Simulation summary

r²SCAN+rVV10 gives the band of the umbrella of CH3 bonded to Si (3 modes per cell) at the reacting site after the step Si-H* + SiMe3(NMe2) → Si-SiMe3* + HNMe2 on Si(110) with a full monolayer of H in on-top sites (1.3 nm² surface cell) (remark: the product may have lower forms) an ω_harm (lowest mode of the band) of 1254 cm-1, a position of the band's highest-lying mode in the harmonic approximation of 1266 cm-1, a harmonic frequency (E ⊥ surface) of 1265 cm-1 and a harmonic wavenumber ν̃ probed by an in-plane electric field of 1256 cm-1.